Calculated properties

Crystal, Symmetry, Method, Remark, Result, measured
PaPS, I4/mmm, DFT-r2SCAN, -, theoretical density 8.37 g/cm3; E_hull (compound itself excluded from the hull) 15 meV per atom; atomisation energy per atom 5.77 eV atom⁻¹; electronic density of states at the Fermi level N(EF) 0.93 per eV per atom, -
ClMn2N, Pna21, r2SCAN+rVV10, -, mean atomic volume 16.9 Å³/atom, -
Hf2Ir5Ni, P4/mmm, DFT-r2SCAN, -, mean atomic volume 14.9 Å³/atom, -
half-Heusler AsIrTi, -, DFT-r2SCAN, -, net magnetization 0.00 Bohr magnetons per atom, -
Cl4HN, P-1, HSE06+D3, -, heat of formation 0.02 eV atom⁻¹, -
BrH2IO2, P1, r2SCAN+D4, -, calculated VBM–CBM gap 2.10 eV, -
RhTi4, I4/m, DFT-PBE, -, theoretical density 6.06 g/cm3; E_hull (compound itself excluded from the hull) 16 meV per atom; atomisation energy per atom 5.73 eV atom⁻¹; electronic density of states at the Fermi level N(EF) 1.30 per eV per atom, -
B4Mo2TaV, Amm2, DFT-r2SCAN, -, shear modulus μ 214.6 GPa; Young's modulus E 522 GPa, -
Ni2O3, R-3c, r2SCAN+U, -, mean atomic volume 9.1 Å³/atom, -
YbP2O4Cl, Imma, DFT-r2SCAN, the magnetic order is undecided, largest local moment 0.88 μB; magnetisation μ0M 0.06 T; magnitude of the spin polarisation of the Fermi-level density of states 79 %; energy by which FM order is favored over the best competing order 1 meV per magnetic atom, -
Cl2Co2O4Sr3, I4/mmm, r2SCAN+U, -, net magnetization 0.00 Bohr magnetons per atom, -
Se4Sn2Sr, Cmc21, DFT-PBE, -, theoretical density 5.38 g/cm3; atomisation energy per atom 3.45 eV atom⁻¹; electronic density of states at the Fermi level N(EF) 0.08 per eV per atom, Se4Sn2Sr (orthorhombic): density 5.245 g/cm³ (X-ray density)
cristobalite-like BO4P, -, PBE0, -, Eg (PBE0) 10.29 eV, -
F6FeNi2, P42/mnm, r2SCAN+U, -, mean atomic volume 11.5 Å³/atom, -
Ag4GeS4, P-421c, DFT-PBE, -, heat of formation -0.13 eV atom⁻¹, "Ag4GeS4 (phase not stated): formation enthalpy -235 kJ/mol (298 K, EMF)"
ThMnPO, P4/nmm, r2SCAN+rVV10, -, mean atomic volume 16.1 Å³/atom, -